DFT results

Calculations on tetragonal Cu$_{3}$IrNb$_{4}$ in P4/mmm (on the lattice of Zr4IrCu3) with DFT-LDA yield a D(E) averaged from about 0.2 eV below to about 0.2 eV above E$_{F}$ of 1.152 states/eV per atom.
With revTPSS, we obtain for Ti5Al2C3 in R-3m (-3% biaxial strain in the (0001) plane) a D(E) averaged from about 0.2 eV below to about 0.2 eV above E$_{F}$ of 0.371 states/eV per atom, an elastic strain energy of 32.12 meV per atom and an average in-plane stress (σ$_{xx}$ + σ$_{yy}$)/2 (tensile > 0) of -12.88 GPa.
Calculations on orthorhombic NiPdGe$_{2}$ in Pmn2$_{1}$ (+1% uniaxial strain along [001]) with DFT (PBE) yield a D(E) averaged from about 0.2 eV below to about 0.2 eV above E$_{F}$ of 0.341 states/eV per atom, an elastic strain energy of 0.494 meV per atom and a uniaxial normal stress (compression negative) of 0.908 GPa.
Calculations on rhombohedral RuMgSb$_{2}$ in R3m with r2SCAN+rVV10 yield a D(E) averaged from about 0.2 eV below to about 0.2 eV above E$_{F}$ of 0.712 states/eV per atom and a Fermi velocity averaged over the Fermi surface of 4.130 10⁵ m/s.
Calculations on trigonal Ni$_{2}$Ru$_{2}$SiGe in P3m1 (at 2.5 GPa) with WC yield a D(E) averaged from about 0.2 eV below to about 0.2 eV above E$_{F}$ of 0.653 states/eV per atom.
Calculations on monoclinic MoW$_{2}$Nb in Pm (at 6 GPa) with SCAN yield a D(E) averaged from about 0.2 eV below to about 0.2 eV above E$_{F}$ of 0.397 states/eV per atom and a Fermi velocity averaged over the Fermi surface of 8.094 10⁵ m/s.
Calculations on rhombohedral W$_{3}$Hf$_{3}$Sb$_{2}$ in R32 (on the lattice of Ti3W3Sb2) with DFT (PBE) yield a D(E) averaged from about 0.2 eV below to about 0.2 eV above E$_{F}$ of 0.395 states/eV per atom.
With LAK, we obtain for tetragonal HgCa$_{2}$H$_{6}$ in I4/mmm a D(E) averaged from about 0.2 eV below to about 0.2 eV above E$_{F}$ of 0.051 states/eV per atom.
With revPBE, we obtain for tetragonal PdCo$_{3}$Fe$_{4}$ in P4/mmm (on the lattice of Fe4Co3Ni) a D(E) averaged from about 0.2 eV below to about 0.2 eV above E$_{F}$ of 0.920 states/eV per atom, an electron spin polarization in an energy window around E$_{F}$ of -69.38 % and a maximum local spin moment of 2.801 μB.
With DFT (PBEsol), we obtain for tetragonal NbLi$_{4}$O$_{4}$ in I4/m a D(E) averaged from about 0.2 eV below to about 0.2 eV above E$_{F}$ of 0.031 states/eV per atom.
With rVV10, we obtain for orthorhombic Ni$_{2}$CoPtB$_{2}$ in Fmm2 a D(E) averaged from about 0.2 eV below to about 0.2 eV above E$_{F}$ of 0.660 states/eV per atom, an electron spin polarization in an energy window around E$_{F}$ of -10.63 % and a maximum local spin moment of 0.900 μB.
With optB88-vdW, we obtain for TaNbTe4 in P-6m2 (-2% biaxial strain in the (0001) plane) a D(E) averaged from about 0.2 eV below to about 0.2 eV above E$_{F}$ of 0.997 states/eV per atom.
Calculations on trigonal InBSb$_{2}$ in P3m1 with WC yield a D(E) averaged from about 0.2 eV below to about 0.2 eV above E$_{F}$ of 0.260 states/eV per atom and a Fermi velocity averaged over the Fermi surface of 4.931 10⁵ m/s.
With MS2, we obtain for cubic palladium in Fm-3m (-1% biaxial strain in the (001) plane) a D(E) averaged from about 0.2 eV below to about 0.2 eV above E$_{F}$ of 1.906 states/eV per atom and a Fermi velocity averaged over the Fermi surface of 3.149 10⁵ m/s.
Calculations on TaWTe4 in P-6m2 with rVV10 yield a D(E) averaged from about 0.2 eV below to about 0.2 eV above E$_{F}$ of 0.541 states/eV per atom, a G$_{Hill}$ of 24.41 GPa, a modulus of elasticity (Hill average) of 60.68 GPa, a c$_{11}$ of 108.5 GPa, a c$_{12}$ of 31.79 GPa and a c$_{13}$ of 14.24 GPa.
Calculations on tetragonal Hg$_{2}$SrPAs in P4mm with DFT (PBEsol) (remark: doubtful) yield a D(E) averaged from about 0.2 eV below to about 0.2 eV above E$_{F}$ of 0.093 states/eV per atom.
Calculations on orthorhombic GaNi$_{2}$As in Pmc2$_{1}$ (+2% biaxial strain in the (001) plane, other dimensions held) with DFT (PBEsol) yield a D(E) averaged from about 0.2 eV below to about 0.2 eV above E$_{F}$ of 0.381 states/eV per atom, an elastic strain energy of 9.078 meV per atom and an average in-plane stress (σ$_{xx}$ + σ$_{yy}$)/2 (tensile > 0) of 5.426 GPa.
Calculations on trigonal TiLiSe$_{2}$ in P-3m1 (on the lattice of LiTiS2) with DFT-LDA yield a D(E) averaged from about 0.2 eV below to about 0.2 eV above E$_{F}$ of 0.420 states/eV per atom and a Fermi velocity averaged over the Fermi surface of 4.659 10⁵ m/s.
With PBE+D3, we obtain for trigonal Ga$_{2}$SSe$_{2}$ in P3m1 (at 3 GPa) a D(E) averaged from about 0.2 eV below to about 0.2 eV above E$_{F}$ of 0.262 states/eV per atom.
With DFT (PBE), we obtain for orthorhombic Al$_{2}$TaTi in Pmmm (at 3 GPa) a D(E) averaged from about 0.2 eV below to about 0.2 eV above E$_{F}$ of 0.641 states/eV per atom.
Calculations on orthorhombic Ag$_{3}$Au in Pmmn (+2.4% uniaxial strain along [010]) with revPBE+D3(BJ) yield a D(E) averaged from about 0.2 eV below to about 0.2 eV above E$_{F}$ of 0.233 states/eV per atom.
With DFT (PBE), we obtain for rhombohedral Cu$_{3}$Co$_{2}$ in R-3m a D(E) averaged from about 0.2 eV below to about 0.2 eV above E$_{F}$ of 0.861 states/eV per atom, an electron spin polarization in an energy window around E$_{F}$ of -60.85 % and a maximum local spin moment of 1.664 μB.
With DFT (PBEsol), we obtain for orthorhombic Nb$_{2}$TiHf$_{2}$N$_{5}$ in Immm (+2.25% biaxial strain in the (010) plane) a D(E) averaged from about 0.2 eV below to about 0.2 eV above E$_{F}$ of 0.437 states/eV per atom, an elastic strain energy of 22.63 meV per atom and an average in-plane stress (σ$_{xx}$ + σ$_{yy}$)/2 (tensile > 0) of 14.34 GPa.
Calculations on Sr2ZnBi2 in Ibam (+1.2% uniaxial strain along [001]) with DFT (PBE) (remark: doubtful) yield a D(E) averaged from about 0.2 eV below to about 0.2 eV above E$_{F}$ of 0.084 states/eV per atom.